Calculations on an O atom (bonded to 2 In and 1 Ga; 3.50 Å from the defect) at an O vacancy holding one H (charge -1; as H on metal; the missing O was bonded to 1 In and 2 Ga; nearest metals Ga at 1.7 Å, In at 1.8 Å, Ga at 2.1 Å, Ga at 3.0 Å and Ga at 3.5 Å) in amorphous multicomponent oxide with In, Ga and Zn cations in a mole ratio of 2:3:1 with HSE06 on r²SCAN geometries (remark: such values missed their lab check; a learned potential made the glass; the structure isn't a minimum in HSE06; metals trap two of the electrons, and in HSE06 such forms are almost never as stable as charge +1; includes a lasting rearrangement of the glass) yield a ¹⁷O quadrupole coupling constant (C_Q) of 4.27 MHz.
With DD-RSH-CAM, we obtain for Al on Pb's site in PbZrO3 (space group Pbam) (on the 4h site with 8 O neighbours at a mean 2.73 Å) (remark: this charge state isn't settled) an off-centre displacement of the Al atom at charge -1 of 0.71 Å.
With DFT-r2SCAN, we obtain for a normal Si-O bond in the near-interface region of the Al2O3/4H-SiC(0001) stack (0.0 Å into the amorphous Al2O3 from interface 1, the Si face, (0001), of 4H-SiC against Al2O3, total charge 0, reaction: Si-O + H2 → Si-H + H-O) (remark: one path at one site in one model; only H's modes are counted; not checked against measurements) a vibrational zero-point term in the forward activation barrier for ¹H of -0.011 eV, a zero-point energy correction to the forward activation energy, with deuterium of -0.008 eV, a ZPE correction to the reverse activation energy (H) of -0.111 eV, a zero-point energy correction to the reverse barrier for deuterium of -0.079 eV, a zero-point energy correction to the reaction energy, with hydrogen of 0.100 eV and a zero-point energy contribution to ΔE of reaction, with deuterium of 0.071 eV.
Calculations on the band of the O-H stretch of hydrogen-bonded OH bonded to Hf (one mode per cell) at the reacting site before the step O-H* + HfCl4 → O-HfCl3* + HCl on HfO2 (amorphous, surface OH: 6.7 nm⁻²) (simulation cell of 1.2 nm²) with r²SCAN+rVV10 (remark: not checked against measurements; one small patch, and a learned potential made the glass) yield an IR intensity per cell with the field normal to the surface of 35 km/mol.
Calculations on a surface Si atom (bonded to 3 N, and to C of the adsorbate; 0.3 Å below the adsorbate-free surface's top heavy atom) beside reacted hexafluoroacetylacetone (enol) (split into C5HF6O2 (on N and Si) and H (on N)) on adsorbate-free β-Si3N4(0001) (surface concentration Γ = 0.67 nm⁻²) with PBEsol ΔSCF on r²SCAN+rVV10 geometries (remark: its lab check passed, but had no case like this; the surface is metastable, as it has a lower form; other products may be lower) yield a binding energy E_b of the silicon 2p3/2 level with respect to the vacuum level of the surface without adsorbates (calibrated to one measured line) of 107.06 eV and a ΔE_B(Si 2p3/2) relative to the substrate line of 0.34 eV.
With harmonic transition-state theory on rev-vdW-DF2, we obtain for the decomposition of adsorbed Al(CH3CH(CH2)CH3)2(Me-amd) to adsorbed Al(CH3CH(CH2)CH3)(Me-amd) and CH3CH(CH2)CH3 on the (110) surface of RuAl terminated by aluminum and ruthenium (Me-amd: N,N'-dimethylacetamidinate) (remark: this method missed its lab check on barriers) a log10(k_f/s⁻¹) at 200 °C of 7.7, a log10(k_f/s⁻¹) at 300 °C of 8.5, a log10(k_f/s⁻¹) at 400 °C of 9.0, a log10 of the reverse reaction rate per site in s⁻¹ at unit coverages and 300 °C of 2.1 and a log10 of the reactive sticking coefficient at 300 °C of 0.0.
Calculations on a V atom (in Cl2HOV; bonded to O and 2 Cl, and to O of the surface) of the adsorbed product of the step O-VCl3* + H2O → O-VCl2(OH)* + HCl (earlier: VCl4 binds at O-H and loses Cl as HCl) on SiO2(101) (α-cristobalite, single SiOH: 4.9 nm⁻²) (surface concentration Γ = 0.61 nm⁻²) with HSE06 ΔSCF on r²SCAN+rVV10 geometries (remark: its lab check passed, but had no case like this; its calibration, in a metal, may not carry over; the product may have lower forms; less sure, as electrons probably drifted into a level that the hole pulls down; about the mean of a spin-split line; less sure for a transition metal in a compound) yield a binding energy E_b of the vanadium 2p3/2 level with respect to the vacuum level of the surface without adsorbates (calibrated to one measured line) of 522.53 eV.
With harmonic transition-state theory on r²SCAN+rVV10//rev-vdW-DF2, we obtain for Mo(c-CCHCHCHCHCH)(C6H6)* → Mo(C6H6)* + c-CCHCHCHCHCH* on Mo(111) (remark: the same calculation in rev-vdW-DF2 missed its lab check on barriers; an adsorbate's ring lies on the surface, and has nearly left its metal) a log10(k_f/s⁻¹) at 200 °C of 12.0, a log10(k_f/s⁻¹) at 300 °C of 12.0 and a log10(k_f/s⁻¹) at 400 °C of 12.1.
With harmonic transition-state theory on r²SCAN+rVV10//rev-vdW-DF2, we obtain for cleavage of hydrogen from surface-bound CH3C(CH3)NH, with CH3C(CH3)N and H both staying adsorbed, on NiAl(100) terminated by aluminum (remark: the same calculation in rev-vdW-DF2 missed its lab check on barriers) a log10(k_f/s⁻¹) at 200 °C of -0.1, a log10(k_f/s⁻¹) at 300 °C of 2.6, a log10(k_f/s⁻¹) at 400 °C of 4.5, a log10 of the reverse reaction rate per site in s⁻¹ at unit coverages and 300 °C of -1.4 and a log10 of the reactive sticking coefficient at 300 °C of 0.0.
With RPBE + transition-state theory with a kT/h prefactor, we obtain for an O vacancy near the interface of SiO2 on the polar faces of GaN (5.5 Å into the amorphous SiO2 from interface 2, the N face, (000-1), of GaN against SiO2, total charge 0, reaction: Si-Si + H2 → Si-H + H-Si) (remark: one path at one site in one model; may include a change elsewhere in the stack; not checked against measurements) a log10 of the ZPE-corrected forward rate constant in s⁻¹ at 125 °C of -9.2, a log10 of the ZPE-corrected forward rate constant in s⁻¹ at 400 °C of 0.0, a common logarithm of the zero-point-corrected back-reaction rate in s⁻¹ at 125 °C of -23.9 and a common logarithm of the zero-point-corrected back-reaction rate in s⁻¹ at 400 °C of -8.6.
Calculations on an O atom (bonded to 1 In, 1 Ga and 2 Zn at 1.86 to 2.25 Å) in amorphous multicomponent oxide with In, Ga and Zn cations in a mole ratio of 5:1:6 (quenched sample no. 7, free of defects) with LAK on r²SCAN geometries (remark: such values missed their lab check; a learned potential made the glass; the sign means little, as η is near 1) yield a ¹⁷O quadrupole coupling constant (C_Q) of 3.64 MHz.
With HISS, we obtain for N_O in argutite (germanium oxide) (total magnetic moment 0 μB for q = +5 and 1 μB for q = +4, metastable configuration at q = +5) (remark: it has rearranged away from the named sites; the same atoms are lower as another defect; an unsure charge correction; such values missed their lab check) a vertical emission energy for radiative capture of an electron by the defect in charge state +5 of 2.68 eV and a vertical photoionization energy for hole emission from charge state +5 of 2.36 eV.
With PBEsol on rescaled r²SCAN geometries, we obtain for cleavage through a sheet of Ge on Ir sites in the (111) plane of Ir (space group Fm-3m) (3.91 Ge per nm² or 1 per 4 primitive cells of the plane, neutral cell, cut between atomic planes 2.22 Å apart) (remark: not checked against measurements) a relaxed cleavage energy (sum over both faces) of 4.62 J m⁻².
Calculations on Cl/Pt(100) (single adatom) with DFT-PBEsol (remark: the same calculation in r2SCAN+rVV10 missed its lab check on barriers) yield a minimum activation energy for surface diffusion by hopping of 0.217 eV.
Calculations on the reaction Ni(Me-amd)2* → Ni(CH3NC(CH3)NCH2)(Me-amd)* + H* on Ni/Si-terminated NiSi(111) precovered with 2.6 H per nm² (1.54 nm² cell, Me-amd: N,N'-dimethylacetamidinate) with rev-vdW-DF2 yield a C-H separation at the saddle point for the dissociating bond of 1.66 Å, a modulus of the imaginary harmonic frequency of the transition structure on a rigid slab of 760 cm-1, a net Bader charge of the adsorbate at the transition state of -1.55 e and a ZPE difference between transition state and initial state of -0.16 eV.
Calculations on the gas-phase ligand exchange Al(CH3CH(CH3)O)(CH3)2 + GeH4 → AlH(CH3CH(CH3)O)(CH3) + GeH3CH3 with transition-state theory with Eckart tunneling on ωB97M-V//ωB97X-D3(BJ) (remark: not checked against measurements) yield a log₁₀ reaction probability per collision (100 °C, high-pressure limit) of -24.3, a log₁₀ reaction probability per collision (200 °C, high-pressure limit) of -20.3, a log₁₀ reaction probability per collision (300 °C, high-pressure limit) of -17.7 and a log₁₀ reaction probability per collision (400 °C, high-pressure limit) of -15.9.
Calculations on perovskite (SrTiO3)_8 containing 1 substitutional Pb at Sr positions (stress-free, space group R3, pseudocubic axes a ≤ b ≤ c, single domain at 0 K and fixed strain) with r²SCAN+rVV10 with PBEsol's Born charges and ε∞ (remark: this method missed its lab check; seems to include a switch that may be irreversible; the cell is polar, so this may be a frozen ferroelectric's response; omits the quantum motion that keeps real SrTiO3 non-polar) yield a large-signal ε_r (E ∥ c, ±1 MV/cm) of 284, a P_ind (1 MV/cm, c axis, stiffer polarity) of 11.35 μC cm⁻², an electrostatic energy density stored under a c-axis field of 1 MV/cm in the stiffer sense of 4.80 J/cm³, an induced dipole moment per unit volume at 1 MV/cm along +c or −c, whichever is dielectrically softer of 38.80 μC cm⁻² and an energy stored per unit volume at 1 MV/cm with the field along c in the more easily polarised sense of 5.62 J/cm³.
With r²SCAN with a full core hole, we obtain for an O atom (neighbours Zn at 1.91 Å (which has 4 O), Zn at 1.94 Å (4 O), Zn at 1.95 Å (4 O), Zn at 2.11 Å (4 O)) in a-InZnO (In:Zn = 1:5) (defect-free, melt-quenched sample 4, broadened by 1 eV, energy scale aligned to the experimental peak of ZnO) (remark: not checked against measurements; a learned potential made the glass) an absolute height of the 1st of 2 peaks in the oxygen K-edge absorption spectrum of 0.97 Mb and an O K-edge absorption cross section at the 2nd of 2 peaks of 1.14 Mb.
Calculations on SiH2I2(ads) → SiH2I(ads) + I(ads) on Si-terminated NbSi2(10-12), CH3O-precovered at 7.8 nm⁻² (A = 1.53 nm²) with RPBE//rev-vdW-DF2 (remark: not checked against measurements; the surface itself rearranges; it may split as it lands; the layer rearranges into a higher form than its reference, and a lower one may exist; an adsorbed state may be short-lived) yield a reaction energy for separately adsorbed reactants and products of 2.25 eV.
Calculations on a Zn atom (bonded to 4 O and 1 H; to 4 O without the defect; 1.92 Å from the defect) at interstitial H (charge -1; as H on metal; nearest metals Zn at 1.5 Å, Zn at 1.8 Å, Zn at 1.9 Å, Zn at 2.9 Å and Zn at 3.4 Å) in amorphous In-Ga-Zn oxide (In:Ga:Zn = 2:1:3) with HSE06 on r²SCAN geometries (remark: such values missed their lab check; a learned potential made the glass; usually not the lowest form at this charge; includes a lasting rearrangement of the glass) yield a ⁶⁷Zn NQCC (C_Q) of 17.1 MHz.
Calculations on polar orthorhombic (Pca21) ZrO2 with Zn on 6.25% of the cation sites and Mo on 6.25% of the cation sites (stress-free, one quasi-random Zr28Zn2Mo2O64 cell) with HSE06 on r²SCAN+rVV10 geometries (remark: not checked against measurements) yield a calculated band gap E_g (counting any defect levels) of 3.23 eV.
With DFT-r2SCAN, we obtain for VAl3 (vanadium trialuminide) (space group I4/mmm, tetragonal) (tI8 D0₂₂, shear loading on (001) toward [110], all other stresses relaxed) (remark: run without spin, though a magnetic state lies lower at the highest stress) a stiffness of the softest long-wavelength acoustic mode at a shear strain of 14% of 42.2 GPa and a stiffness of the softest long-wavelength acoustic mode at a shear strain of 17.5% of 32.3 GPa.
Calculations on oxygen interstitial in melt-quenched amorphous InGaZnO4 (3 K/ps) (at a site where it rests at charge 0 as a peroxide ion, with O bonded to Zn at 2.08 Å, Ga at 2.20 Å, Zn at 2.21 Å, and O bonded to Ga at 1.93 Å, In at 2.20 Å) with DFT-HSE06 (remark: a learned potential made the glass; not checked against measurements, and a related check on crystals missed; a single hole may be bound too weakly; one site in one model; includes a lasting rearrangement of the glass) yield a defect correlation energy U_eff of -0.65 eV.
Calculations on OCFO(ads) → CO2(ads) + F(ads) on the Cu(111) surface with r²SCAN+rVV10//rev-vdW-DF2 (remark: not checked against measurements) yield a reaction energy for separately adsorbed reactants and products of -0.10 eV.
With HSE06 + one-dimensional multiphonon theory, we obtain for H_i–As_C in diamond (carbon) (μ_tot(q = +2) = 0 μB, μ_tot(q = +1) = 1 μB) (remark: the pair isn't bound at some charges; the carrier changes its orbital on the way; one vibration describes it poorly; depends on where the coupling is taken; such values missed their lab check badly, and real capture can be far faster) a hole capture cross section by direct multiphonon emission at 300 K for the defect in charge state +1 of 3.6e-20 cm², a hole capture cross section by direct multiphonon emission at 150 K for the defect in charge state +1 of 4.4e-21 cm², a hole capture cross section by direct multiphonon emission at 450 K for the defect in charge state +1 of 9.8e-20 cm², a C_p (300 K, direct multiphonon capture, defect charge q = +1 before capture) of 5.4e-13 cm³/s and an activation energy of the hole capture cross section near 300 K for charge state +1 of 0.07 eV.
With r²SCAN+rVV10, we obtain for a Pca2_1 Hf0.5Zr0.5O2(111) ferroelectric capacitor with Rh(111) electrodes under short-circuit boundary conditions (6 cation planes thick, ordered alloy, fcc Rh strained to fit the film, abrupt single-domain model, polarization counted from cubic fluorite, with 1/2 O removed for each outermost cation at its top interface, polarized toward the top interface, at the interface that the polarization points toward) (remark: not checked against measurements) a density of atomic contacts across the interface between film-side Zr and electrode-side Rh of 15.5 per nm², a min. contact length (film Zr to electrode Rh) of 2.58 Å and an interatomic distance averaged over Zr(film)···Rh(electrode) contacts of 3.00 Å.
With ωB97M-V//ωB97X-D3(BJ), we obtain for the gas-phase dissociation MnCp(C2H4)(CO)2⁻ (in loosely held pieces) → Mn(C2H4)(CO)2⁻ + Cp (remark: not checked against measurements; the double hybrid and the other functionals disagree; spin-contaminated) an energy of dissociation at 0 K of 2.78 eV.
Calculations on Mg randomly substituted for Al in Al (aluminium) (space group Fm-3m, cubic) (c = 25.0/100 per lattice site) with r²SCAN on PBEsol geometries yield an estimated relative weight of Al states in the Fermi-level PDOS of 80 % and an estimated relative weight of Mg states in the Fermi-level PDOS of 20 %.
Calculations on the ligand transfer F* + AlH(CH3)2 → H* + AlF(CH3)2, which hands H to a top Al atom (originally bonded to 4 F and 2 O) on AlOF in amorphous form (cell area 1.39 nm²) with ωB97M-V//r²SCAN+rVV10 (remark: not checked against measurements; one site of one small amorphous model; the starting site has a lower form) yield a relative energy of the most stable bound configuration found, referenced to the separated reactants of -2.25 eV.
With RPBE//rev-vdW-DF2, we obtain for the reaction Hf(MeCp)N* + H* → HfN* + MeCpH* on Hf/N-terminated HfN(100) (MeCpH: 1-methylcyclopentadiene) (remark: this method puts whole depositions too far uphill) a reaction energy for separately adsorbed reactants and products of 1.45 eV.
Calculations on Si-for-S substitution in a freestanding 1T-phase PtS2 monolayer with rev-vdW-DF2 yield a most stable charge state for E_F at midgap of 0.00 e.
With G0W0@ωB97X-D3(BJ)//ωB97X-D3(BJ), we obtain for gaseous IrClBr2 (name: dibromochloroiridium) (remark: not checked against measurements) an ionization energy of occupied level 7, counted from the highest, degenerate levels grouped of 11.1 eV, an ionization energy of occupied level 8, counted from the highest, degenerate levels grouped of 11.5 eV, an ionization energy of occupied level 9, counted from the highest, degenerate levels grouped of 11.8 eV, an ionization energy of occupied level 10, counted from the highest, degenerate levels grouped of 12.0 eV, an ionization energy of occupied level 11, counted from the highest, degenerate levels grouped of 12.2 eV and an ionization energy of occupied level 12, counted from the highest, degenerate levels grouped of 12.4 eV.